{"formula": "orthorhombic BaPt3GeP", "sg": "No. 63", "xc": "r²SCAN", "average Bader volume of Ba [Å³]": 26.2, "average Bader volume of Pt [Å³]": 25.2, "average Bader volume of Ge [Å³]": 16.3, "average Bader volume of P [Å³]": 13.9}
{"formula": "hexagonal ScGaS2", "sg": "No. 194", "xc": "r²SCAN", "magnitude of the Ga quadrupole coupling constant [MHz]": 5.59, "highest nuclear quadrupole resonance frequency of gallium [MHz]": 2.80, "Vzz(S) [×10²¹ V/m²]": 1.37, "S quadrupolar asymmetry parameter ηQ": 0.00, "magnitude of the S quadrupole coupling constant [MHz]": 2.31, "highest nuclear quadrupole resonance frequency of sulfur [MHz]": 1.15}
{"formula": "CaN2Br2", "sg": "C2/m", "xc": "r2SCAN+rVV10", "distance between nearest nitrogen atoms [Å]": 1.09, "nearest-neighbour bond length d(Ca–Br) [Å]": 2.89}
{"formula": "orthorhombic C2H3N (MeCN)", "sg": "No. 36", "xc": "r2SCAN+rVV10", "E(VB) − E(VB−1) [eV]": 0.02}